Simulation summary

With DFT (PBEsol), we obtain for hexagonal YTaN₂ (space group P6₃/mmc) a bulk elastic modulus of 264 GPa.

With DFT (PBEsol), we obtain for the point defect Vac(Mg)× in monoclinic MgY₂HfO₆ (space group P2₁/c) (40-atom supercell) a total magnetization of the cell of 1.967 μ_B and a maximum local spin moment of 0.237 μ_B.

Calculations on a (11-20)-oriented surface of hexagonal SrAgCu (space group P-6m2) (8.9 Å thin film) with HSE06 hybrid DFT yield an E_vac − EF of 3.11 eV.

Calculations on a (100)-oriented surface of tetragonal Zr₆PdIn (space group I4/mmm) (11.0 Å thin film) with HSE06 hybrid DFT yield an E_vac − EF of 3.74 eV.

With HSEsol, we obtain for a (010)-oriented film of caesium selenide (thickness ≈ 10 Å, Rb substituted for the outermost Cs) a calculated lowest direct bandgap of 2.630 eV.

Calculations on the point defect Ca(Rb)× in rhombohedral rubidium calcium chloride (space group R3c) (40-atom supercell) with MS0 yield a total magnetization of the cell of 1 μ_B and a maximum local spin moment of 0.104 μ_B.

With PBEsol+DMFT, we obtain for AgNiS2 (space group P63/mmc) a calculated bandgap energy of 0.00 eV.

Calculations on the (001) surface of BaIr4Ge6 (space group I-42m) (9.0 Å film) with SevenNet-0 (machine-learned potential) yield a surface energy per unit area of 0.55 J m⁻².